First-principles data

crystal & space group & system & theory & remark & formation energy [eV/atom] \\
\hline
Cd3Zn3S2Te4 & Pm & - & r2SCAN & - & -0.60 \\
TaZrSeTe$_{3}$ & No. 156 & - & HSE06+D3(BJ) & doubtful: it includes the strain energy of another functional's geometry & -0.81 \\
AlTiRu$_{4}$Nb$_{2}$ & No. 123 & m/n superlattice, m = 1, n = 1 & r2SCAN & - & -0.63 \\
ordered In$_{0.25}$Ga$_{0.25}$Al$_{0.5}$Sb$_{0.5}$As$_{0.5}$ & No. 3 & m/n superlattice, m = 1, n = 1 & r²SCAN+D3(BJ) & doubtful: it includes the strain energy of another functional's geometry & 0.02 \\
Pt$_{2}$NiCoRu$_{2}$V$_{2}$ & No. 47 & m/n superlattice, m = 2, n = 2 & MACE-MPA-0 (machine-learned potential) & - & -0.31 \\
CuZr$_{4}$As & No. 124 & - & PET-OMat-S (machine-learned potential) & - & -0.48 \\
ScLuSe$_{2}$ & No. 187 & m/n superlattice, m = 2, n = 2 & PBEsol & - & -1.68 \\
NbWB4 & R3m & 1 + 1 superlattice & MACE-MPA-0 (machine-learned potential) & - & -0.50 \\
GaHf$_{4}$Ge & No. 127 & m/n superlattice, m = 2, n = 2 & PET-MAD-S 1.6 (machine-learned potential) & - & -0.61 \\
AuLiP$_{2}$ & No. 9 & - & r2SCAN & doubtful: it includes the strain energy of another functional's geometry & -0.40 \\
NdPt2Si2 & #139 & - & MACE-MPA-0 (machine-learned potential) & - & -1.04 \\
MgBaSbH & No. 129 & - & PBEsol & - & -0.75 \\
Sn2Bi2Te3Se3 & P-1 & 2 + 2 superlattice & MS-B86bl & doubtful: it includes the strain energy of another functional's geometry & -0.22 \\
ordered LaNiSn$_{0.5}$Si$_{0.5}$N & No. 99 & m/n superlattice, m = 1, n = 1 & HSE06 & - & -0.93 \\
BiSbNb$_{2}$O$_{8}$ & No. 8 & m/n superlattice, m = 1, n = 1 & r²SCAN+rVV10 & - & -2.35 \\
Al$_{2}$CuLiSe$_{2}$S$_{2}$ & No. 81 & m/n superlattice, m = 2, n = 2 & HSE06 & - & -1.10 \\